[r2SCAN] ordered Ga₀.₇₅Al₀.₂₅As (P3m1), neutral gallium-site vacancy (V_{Ga}) (site 1 of 3), 32-atom cell, from the pure elements (remark: doubtful: it includes the strain energy of another functional's geometry): energy of formation = 3.94 eV
[LDA] Al1 Sc2(11-20) surface (P6₃/mmc), 9.8 Å film (remark: doubtful: it includes the strain energy of another functional's geometry): surface energy σ = 1.48 J/m2